- α-PbO2-type TiO2 with 1 Er for Ti and 1 F for O in 16 formula units, lowest arrangement found, stress-free, space group P1: r2SCAN+rVV10 (remark: not checked against measurements; the α-PbO2-type cell's phonons weren't tested) shortest lattice constant 4.581 Å, middle lattice constant 4.926 Å, longest lattice constant 5.512 Å, volume per formula unit 31.09 Å³, largest displacement from an ideal site 0.31 Å